First-principles data

crystal & space group & case & method & remark & result \\
\hline
monoclinic ZrO2 & - & complex formed by a C-on-O substitution and an Y-on-Zr substitution (CO–YZr), charge +2, spin 1/2, on the O site with 3 Zr at a mean 2.09 Å, about C1 symmetry, nucleus: Zr with 7 O at 2.10 to 2.23 Å, 2.93 Å from the atom with the most spin & DD-PBE0 on HSE06 geometries & - & CQ(⁹¹Zr) 21.5 MHz; net unpaired spin inside the atomic Voronoi polyhedron 0.011 electrons \\
amorphous In-Ga oxide (In:Ga = 1:5) & - & Ga atom (bonded to 4 O at 1.81 to 1.86 Å), defect-free, quenched sample 6 & LAK on r2SCAN geometries & such values missed their lab check; a learned potential made the glass & ⁷¹Ga quadrupole coupling constant (C_Q) -16.8 MHz \\
α-cristobalite SiO2(101) slab with 4.9 single Si–OH groups per square nanometer of surface & - & reaction O-H* + B(NMe2)3 → O-B(NMe2)2* + HNMe2 (first ligand exchange), 1.63 nm² surface cell & HSE06-D3(BJ)//r2SCAN+rVV10 with a ωB97M-V cluster correction & r2SCAN+rVV10 missed its lab check on barriers; a lower path may exist & energy barrier relative to the adsorbed reactants 0.50 eV; energy of the activated complex with the isolated reactants taken as zero -0.30 eV; back-reaction barrier from the surface-bound products 0.47 eV; overall kinetic barrier (largest E_later − E_earlier over all pairs of states, counting desorption) 0.50 eV \\
initially bare anatase TiO2(001), after replacing 0.8 O per nm² by S & - & 1.28 nm² cell & r2SCAN+rVV10 & from a provisional projection; the starting surface has a lower form & baseline mean ICOHP per surviving Ti–O back bond, prior to modification, surface Ti that goes on to bond 1 added S -4.46 eV; final-state average ICOHP of the unbroken back bonds to O of surface Ti atoms having 1 added S neighbours -4.61 eV \\
α-Al2O3 & R-3c, rhombohedral & complex formed by a C-on-O substitution and a Ge-on-Al substitution (CO–GeAl), ground-state configuration in each charge state & r2SCAN meta-GGA & the supercell may bias an open shell's anisotropy; not checked against measurements & ∂E^f/∂ε_biax, (001) plane, tensile ε > 0, q = +1, EF = VBM -80 meV/%; strain derivative of the defect formation energy for uniaxial stress along [100] (tensile strain positive), charge state +1, EF at the VBM, minimum over defect orientations -40 meV/%; max ∂E_form/∂ε for [100] uniaxial stress, tension positive, maximum taken over orientations, charge state q = +1, εF = VBM -14 meV/% \\
the reaction H2O* → OH* + H* on Ru(10-15) precovered with 1.8 PhEt per nm² & - & 1.69 nm² cell, PhEt: ethylbenzene & rev-vdW-DF2 & this method missed its lab check on clean surfaces' barriers; any barrier to entering the layer is left out & transition-state energy relative to the gas-phase reactant 0.06 eV \\
polar orthorhombic (Pca21) HfO2 with La on 12.5% of the cation sites and compensating vacancies on 3.12% of the O sites & - & clamped to the polar phase's (111) plane at 0% biaxial strain, in its own lowest orientation, one quasi-random Hf28La4O62 cell & HSE06 on r2SCAN+rVV10 geometries & not checked against measurements & calculated band-gap energy (counting any defect levels) 5.62 eV \\
diamond(111), with one H on each top C atom, after adsorbing 2.3 H per nm² & - & reaction 1/2 H2(g) → H(surface), surface unit cell of 0.88 nm² & HSE06//r2SCAN+rVV10 & r2SCAN+rVV10 missed its lab check on metals; a rebuilt layer, which a real surface needn't reach & average reaction energy from zero to this coverage 1.14 eV \\
Si_W+V_Se defect complex in free-standing 2H-WSe2 single layer & - & - & r2SCAN+rVV10 & - & favoured charge state q for EF in the middle of the gap 0.00 e \\
reaction of the F⁻ anion with the silicon nitride model compound SiF3-NHSiH3 to break the Si–N bond under aqueous conditions & - & 1 M etchant, 2 more waters treated explicitly, associative channel & LC-ωPBE-D3(BJ)/SMD//B3LYP-D4 & this method missed its lab check & G(reactant complex) − G(separated reactants) at 25 °C 17.7 kJ mol⁻¹; ΔG_TS1 relative to the sum of the isolated reactants (Si–F bond making, T = 25 °C) 19.7 kJ mol⁻¹; relative free energy ΔG of the adduct IM1 at 25 °C (separated reactants taken as zero) -42.2 kJ mol⁻¹; Gibbs free energy of the second intermediate (adduct) relative to the separated reactants at 25 °C -5.3 kJ mol⁻¹; G_rel of the 3rd TS (2 H transfers, T = 25 °C, separated reactants as reference) 2.6 kJ mol⁻¹; ΔG(separated reactants → adduct IM3) at 25 °C -64.5 kJ mol⁻¹ \\
hydrogenated amorphous silicon carbide (SiC:H) with 42% H (modelled as Si40C44H60) & - & reaction Si-C + H2S → Si-SH + H-C of one molecule with one Si-C bond, at one 1.9 Å bond picked as typical, with the attacked Si bonded to 4 C, and the leaving C to 2 H and 2 Si at angles of 106°, 108° and 109° to the bond, before the molecule comes & r2SCAN+rVV10 & the glass is a bond-switching model & net charge on the attacked Si by Bader partitioning 2.76 e; Bader charge q(C) of the leaving atom -1.39 e \\
reaction Co(Me-amd)2(g) + 2 SiH3CH3(g) → CoSi2(s) + 2 CH3CHNCH3(g) + C2H4(g) + 2 HCN(g) + 5 H2(g) & - & Me-amd: N,N'-dimethylacetamidinate & ωB97M(2) with measured sublimation enthalpies and rev-vdW-DF2's formation energy of the solid & the same calculation in ωB97M-V missed its lab check & enthalpy change of the reaction at 298 K 2.11 eV \\
HfZrO4 & P-1, triclinic & Au interstitial (Au_i), ordered alloy & r2SCAN with HSE06 band edges & a lower state may be missing; the carriers may be the host's own; an unsure finite-size correction; such peaks were too low in GaN & emission peak energy for radiative electron capture in charge state +3 2.02 eV \\
non-crystalline InGaZnO4 & - & O atom (bonded to 1 In, 1 Ga and 1 Zn; to 2 In, 1 Ga and 1 Zn without the defect; 2.81 Å from the defect) at an O vacancy (charge +2; the missing O was bonded to 3 In; nearest metals In at 2.1 Å, In at 2.2 Å, In at 2.4 Å, Ga at 3.2 Å and In at 3.3 Å) & r2SCAN meta-GGA & such values missed their lab check; a learned potential made the glass; the sign means little, as η is near 1 & oxygen-17 quadrupolar coupling C_Q -3.63 MHz; electric field gradient asymmetry parameter 0.95 \\
CH3CH2OH* dissociation to CH3CH2O* + H* on CH2CHCHCH2/Mo(110) with 1.8 CH2CHCHCH2 species/nm² & - & 1.12 nm² surface supercell & harmonic transition-state theory on r2SCAN+rVV10//rev-vdW-DF2 & the same calculation in rev-vdW-DF2 missed its lab check on clean surfaces' barriers; the layer has a lower arrangement that the search missed; any barrier to entering the layer is left out & log10 of the reactive sticking coefficient at 300 °C, neglecting site blocking by the layer 0.0 \\
bare wurtzite ZnO(10-10) & - & ordered monolayer of the phosphonic acid C10H6F17O3P (R-PO(OH)2 → RPO3H* + H*, R = 1H,1H,2H,2H-perfluorodecyl, H* on a surface anion), 2.98 molecules per nm², 1 per cell & r2SCAN+rVV10 on rev-vdW-DF2 geometries & not checked against measurements & average reaction energy per adsorbate (uncoated surface and gas as reference, negative = favourable) -4.37 eV \\